DFT results

According to rev-vdW-DF2 with HSE06 band edges, As at the Se position in wurtzite CdSe (P63mc) (atoms exchanged with reservoirs of the pure elements) (remark: not checked against measurements) has an E_form (EF at midgap) of 2.02 eV and a most stable charge state with the Fermi level at midgap of -1 e. At the r2SCAN+rVV10 with HSE06 band edges level, Pb at the W position in 2H-S2W (P63/mmc) (atoms exchanged with reservoirs of the pure elements) (remark: not checked against measurements) shows an E_form (EF at midgap) of 6.53 eV and a most stable charge state with the Fermi level at midgap of -1 e. At the r2SCAN with HSE06 band edges level, Al in an interstitial position in ordered Hf0.5Zr0.5O2 (P21) (ordered alloy, chemical potentials referenced to the elemental phases) (remark: a lower state may be missing; not checked against measurements) shows an E_form (EF at midgap) of -0.20 eV and a most stable charge state with the Fermi level at midgap of 3 e. At the r2SCAN+rVV10 with HSE06 band edges level, Cu in an interstitial position in InP (atoms exchanged with reservoirs of the pure elements) (remark: a lower state may be missing; not checked against measurements) shows an E_form (EF at midgap) of 1.03 eV and a most stable charge state with the Fermi level at midgap of 1 e. At the rev-vdW-DF2 with HSE06 band edges level, Sn at the Si position in α-quartz O2Si (P3221) (atoms exchanged with reservoirs of the pure elements) (remark: not converged with the cell's size; not checked against measurements) shows an E_form (EF at midgap) of 4.77 eV and a most stable charge state with the Fermi level at midgap of 0.00 e. At the r2SCAN with HSE06 band edges level, Fe in an interstitial position in alpha-N4Si3 (atoms exchanged with reservoirs of the pure elements) (remark: a lower state may be missing; not checked against measurements) shows an E_form (EF at midgap) of 3.19 eV and a most stable charge state with the Fermi level at midgap of 1 e. According to DFT-HSE06, H at the P position in zinc-blende BP (atoms exchanged with reservoirs of the pure elements) (remark: not checked against measurements) has an E_form (EF at midgap) of 5.25 eV, a most stable charge state with the Fermi level at midgap of 0.00 e, a charge-state +2 formation energy (EF at the VB maximum) of 4.61 eV, a charge-state +1 formation energy (EF at the VB maximum) of 4.64 eV, a charge-state 0 formation energy (EF at the VB maximum) of 5.25 eV and a charge-state -1 formation energy (EF at the VB maximum) of 6.70 eV. According to r2SCAN with HSE06 band edges, Na in an interstitial position in bixbyite O3Y2 (atoms exchanged with reservoirs of the pure elements) (remark: a lower state may be missing; not checked against measurements) has an E_form (EF at midgap) of 0.55 eV and a most stable charge state with the Fermi level at midgap of 1 e. According to r2SCAN with HSE06 band edges, P at the Ca position in fluorite CaF2 (atoms exchanged with reservoirs of the pure elements) (remark: not checked against measurements) has an E_form (EF at midgap) of 9.07 eV and a most stable charge state with the Fermi level at midgap of 1 e. At the rev-vdW-DF2 with HSE06 band edges level, Na on B's site in BN (F-43m) (with the pure elements as reservoirs) (remark: not converged with the cell's size; not checked against measurements) shows an E_form (EF at midgap) of 9.85 eV and a most stable charge state with the Fermi level at midgap of -2 e. According to rev-vdW-DF2 with HSE06 band edges, Al at the Sc position in cubic O3Sc2 (Ia-3) (8a site, 6-fold coordinated by O, average neighbour distance 2.12 Å, with elemental reservoirs) (remark: not checked against measurements) has an E_form (EF at midgap) of 1.93 eV and a most stable charge state with the Fermi level at midgap of 0.00 e. According to DFT-HSE06, Na in an interstitial position in InN (atoms exchanged with reservoirs of the pure elements) (remark: an unsure finite-size correction; a lower state may be missing; not checked against measurements) has an E_form (EF at midgap) of 0.37 eV, a most stable charge state with the Fermi level at midgap of 1 e and a charge-state +1 formation energy (EF at the VB maximum) of 0.03 eV. At the rev-vdW-DF2 with HSE06 band edges level, Ni at the Al position in AlAs (atoms exchanged with reservoirs of the pure elements) (remark: not checked against measurements) shows an E_form (EF at midgap) of 2.25 eV and a most stable charge state with the Fermi level at midgap of -1 e. According to DFT-HSE06, Ge on Si's site in 4H-SiC (P63mc) (on the 2b site with 4 C neighbours at a mean 1.89 Å, with the pure elements as reservoirs) (remark: not checked against measurements) has an E_form (EF at midgap) of 1.35 eV, a most stable charge state with the Fermi level at midgap of 0.00 e and a charge-state 0 formation energy (EF at the VB maximum) of 1.35 eV. At the DFT-HSE06 level, Zn in an interstitial position in tetragonal O3PbTi (P4mm) (atoms exchanged with reservoirs of the pure elements) (remark: a lower state may be missing; not checked against measurements) shows an E_form (EF at midgap) of 1.10 eV, a most stable charge state with the Fermi level at midgap of 2 e, a charge-state +2 formation energy (EF at the VB maximum) of -2.05 eV and a charge-state +1 formation energy (EF at the VB maximum) of 0.64 eV. At the rev-vdW-DF2 with HSE06 band edges level, B at the O position in cubic O3SrTi (Pm-3m) (atoms exchanged with reservoirs of the pure elements) (remark: an unsure finite-size correction; not checked against measurements) shows an E_form (EF at midgap) of -0.62 eV and a most stable charge state with the Fermi level at midgap of 5 e. At the r2SCAN with HSE06 band edges level, interstitial Mg in rutile SnO2 (P42/mnm) (with the pure elements as reservoirs) (remark: a lower state may be missing; not checked against measurements) shows an E_form (EF at midgap) of -3.82 eV and a most stable charge state with the Fermi level at midgap of 2 e. According to rev-vdW-DF2 with HSE06 band edges, Mo in an interstitial position in cubic CdS (F-43m) (atoms exchanged with reservoirs of the pure elements) (remark: a lower state may be missing; an unsure finite-size correction; not checked against measurements) has an E_form (EF at midgap) of 3.23 eV and a most stable charge state with the Fermi level at midgap of 3 e. According to r2SCAN with HSE06 band edges, Y at the Si position in ordered Ge0.25Si0.75 (P-4m2) (ordered alloy, Wyckoff 2g, site coordination 2 Si + 2 Ge, d_avg = 2.38 Å, all Δμ = 0 vs. the pure elements) (remark: not converged with the cell's size; not checked against measurements) has an E_form (EF at midgap) of 2.12 eV and a most stable charge state with the Fermi level at midgap of -1 e. According to rev-vdW-DF2 with HSE06 band edges, Co in an interstitial position in m-HfO2 (atoms exchanged with reservoirs of the pure elements) (remark: a lower state may be missing; not checked against measurements) has an E_form (EF at midgap) of 2.63 eV and a most stable charge state with the Fermi level at midgap of 2 e. According to r2SCAN+rVV10 with HSE06 band edges, Ba on Mo's site in 2H-MoS2 (P63/mmc) (with the pure elements as reservoirs) (remark: not converged with the cell's size; not checked against measurements) has an E_form (EF at midgap) of 5.26 eV and a most stable charge state with the Fermi level at midgap of -1 e. According to rev-vdW-DF2 with HSE06 band edges, a substitutional Fe atom in cubic diamond (C) (atoms exchanged with reservoirs of the pure elements) (remark: not converged with the cell's size; not checked against measurements) has an E_form (EF at midgap) of 6.18 eV and a most stable charge state with the Fermi level at midgap of 0.00 e. According to rev-vdW-DF2 with HSE06 band edges, S at the O position in β-Ga2O3 (at the 4i position with 3 Ga nearest neighbours, average bond length 1.91 Å, with elemental reservoirs) (remark: not checked against measurements) has an E_form (EF at midgap) of 3.38 eV and a most stable charge state with the Fermi level at midgap of 0.00 e. At the rev-vdW-DF2 with HSE06 band edges level, Y at the B position in Al7BN8 (Cm) (ordered alloy, chemical potentials referenced to the elemental phases) (remark: not converged with the cell's size; not checked against measurements) shows an E_form (EF at midgap) of -1.76 eV and a most stable charge state with the Fermi level at midgap of 0.00 e. At the r2SCAN with HSE06 band edges level, Pt on Zr's site in ZrO2 (P42/nmc) (with the pure elements as reservoirs) (remark: not checked against measurements) shows an E_form (EF at midgap) of 10.83 eV and a most stable charge state with the Fermi level at midgap of 0.00 e. According to rev-vdW-DF2 with HSE06 band edges, Al in an interstitial position in CdI2-type HfS2 (atoms exchanged with reservoirs of the pure elements) (remark: a lower state may be missing; not checked against measurements) has an E_form (EF at midgap) of -1.31 eV and a most stable charge state with the Fermi level at midgap of 3 e. According to rev-vdW-DF2 with HSE06 band edges, interstitial W in In4AsP3 (P-43m) (an ordered alloy, with the pure elements as reservoirs) (remark: a lower state may be missing; not checked against measurements) has an E_form (EF at midgap) of 4.86 eV and a most stable charge state with the Fermi level at midgap of 2 e. According to rev-vdW-DF2 with HSE06 band edges, interstitial N in trigonal Te (P3121) (with the pure elements as reservoirs) (remark: an unsure finite-size correction; a lower state may be missing; not checked against measurements) has an E_form (EF at midgap) of 2.82 eV and a most stable charge state with the Fermi level at midgap of -1 e. According to rev-vdW-DF2 with HSE06 band edges, K in an interstitial position in GaN (atoms exchanged with reservoirs of the pure elements) (remark: a lower state may be missing; not checked against measurements) has an E_form (EF at midgap) of 7.23 eV and a most stable charge state with the Fermi level at midgap of 1 e. According to r2SCAN with HSE06 band edges, Cu at the Al position in CuAu-ordered Ga0.5Al0.5As (ordered alloy, chemical potentials referenced to the elemental phases) (remark: not checked against measurements) has an E_form (EF at midgap) of 2.08 eV and a most stable charge state with the Fermi level at midgap of -1 e. At the DFT-HSE06 level, Er at the Zn position in OZn (atoms exchanged with reservoirs of the pure elements) (remark: the guest's 4f shell is frozen; not checked against measurements) shows an E_form (EF at midgap) of -4.71 eV, a most stable charge state with the Fermi level at midgap of 1 e and a charge-state +1 formation energy (EF at the VB maximum) of -5.98 eV. At the DFT-HSE06 level, C at the As position in cubic AsB (atoms exchanged with reservoirs of the pure elements) (remark: not checked against measurements) shows an E_form (EF at midgap) of 1.77 eV, a most stable charge state with the Fermi level at midgap of -1 e and a charge-state -1 formation energy (EF at the VB maximum) of 2.69 eV.